Q: What does ωB97M-V//ωB97X-D3(BJ) give for the gas-phase dissociative electron attachment e⁻ + SnCl3(OPh) → SnCl3⁻ + OPh (remark: not checked against measurements)?
A: The E<sub>th</sub> (thermochemical, 0 K) is -1.77 eV.

Q: What does CCSD(T)//ωB97X-D3(BJ) give for dissociative electron attachment to gas-phase CH3CHFCH3 forming CH3⁻ and CH3CHF (parent molecule: 2-fluoropropane) (remark: not checked against measurements)?
A: The E<sub>th</sub> (thermochemical, 0 K) is 3.84 eV.

Q: What does B2GP-PLYP-D3(BJ)//ωB97X-D3(BJ) give for the gas-phase ion-pair formation e⁻ + AlMe2(SiMe3) → AlMe(SiMe3)⁺ + CH3⁻ + e⁻ (remark: not checked against measurements)?
A: The E<sub>th</sub> (thermochemical, 0 K) is 9.00 eV.

Q: What does CCSD(T)//ωB97X-D3(BJ) give for the gas-phase dissociative electron attachment e⁻ + SnCl(OEt) → SnCl⁻ + OEt (remark: not checked against measurements; a structure keeps a stray imaginary mode)?
A: The E<sub>th</sub> (thermochemical, 0 K) is 2.18 eV.

Q: What does CCSD(T)//ωB97X-D3(BJ) give for the gas-phase dissociative ionization e⁻ + W(O)Me2 → W(O)Me⁺ + CH3 + 2 e⁻ (remark: not checked against measurements; a ground state's spin is unsure)?
A: The E<sub>th</sub> (thermochemical, 0 K) is 10.70 eV.

Task: estimate the r2SCAN-D4//ωB97X-D3(BJ) result for the gas-phase dissociative ionization e⁻ + ZrCl3(NEtMe) → ZrCl2(NEtMe)⁺ (rearranged) + Cl + 2 e⁻ (remark: not checked against measurements).
Answer: E<sub>th</sub> (thermochemical, 0 K) 11.58 eV

Q: What does r2SCAN-D4//ωB97X-D3(BJ) give for the CBrI<sub>2</sub>⁺ + I + 2e⁻ channel in electron ionization of gaseous CBrI<sub>3</sub>?
A: The E<sub>th</sub> (thermochemical, 0 K) is 8.90 eV.

Task: estimate the ωB97M-V//ωB97X-D3(BJ) result for the gas-phase dissociative ionization e⁻ + MoMeCl2 → MoCl2⁺ + CH3 + 2 e⁻ (remark: not checked against measurements).
Answer: E<sub>th</sub> (thermochemical, 0 K) 11.15 eV

Task: estimate the r2SCAN-D4//ωB97X-D3(BJ) result for the reaction IrF<sub>3</sub>Cl(g) + e⁻ → IrF<sub>2</sub>Cl⁻(g) + F(g) (remark: not checked against measurements; a ground state's spin is unsure).
Answer: E<sub>th</sub> (thermochemical, 0 K) 1.12 eV

Q: What does CCSD(T)//ωB97X-D3(BJ) give for the ion-pair process e⁻ + MnH(CO)<sub>2</sub> → [MnH(CO)]⁻ + [CO]⁺ + e⁻ (gas phase) (remark: not checked against measurements; a ground state's spin is unsure)?
A: The E<sub>th</sub> (thermochemical, 0 K) is 13.95 eV.

Task: estimate the ωB97M-V//ωB97X-D3(BJ) result for the gas-phase dissociative ionization e⁻ + Al(iBu)Cl2 → AlCl2 + iBu⁺ (rearranged) + 2 e⁻ (remark: not checked against measurements).
Answer: E<sub>th</sub> (thermochemical, 0 K) 9.86 eV

Q: What does r2SCAN-D4//ωB97X-D3(BJ) give for the electron-impact fragmentation of GeH<sub>2</sub>Br gas into the cation GeHBr⁺ and the atomic anion H⁻ (remark: not checked against measurements)?
A: The E<sub>th</sub> (thermochemical, 0 K) is 10.43 eV.

Q: What does r2SCAN-D4//ωB97X-D3(BJ) give for the gas-phase dissociative ionization e⁻ + IrCp(CO)(PF3) → IrCp(PF3) + CO⁺ + 2 e⁻ (remark: not checked against measurements; a ground state's spin is unsure)?
A: The E<sub>th</sub> (thermochemical, 0 K) is 17.07 eV.

Task: estimate the ωB97M-V//ωB97X-D3(BJ) result for dissociative ionization of gaseous Ru(CO)<sub>3</sub>(PF<sub>3</sub>) to Ru(CO)<sub>3</sub>⁺ + PF<sub>3</sub> + 2e⁻ by electron impact (remark: not checked against measurements; far from the other functionals).
Answer: E<sub>th</sub> (thermochemical, 0 K) 8.84 eV

Task: estimate the r2SCAN-D4//ωB97X-D3(BJ) result for the gas-phase dissociative ionization e⁻ + MoMeCl4 → MoCl4⁺ + CH3 + 2 e⁻ (remark: not checked against measurements).
Answer: E<sub>th</sub> (thermochemical, 0 K) 9.57 eV

Task: estimate the B2GP-PLYP-D3(BJ)//ωB97X-D3(BJ) result for the gas-phase dissociative electron attachment e⁻ + V(OiPr) → V⁻ + OiPr (remark: not checked against measurements).
Answer: E<sub>th</sub> (thermochemical, 0 K) 3.50 eV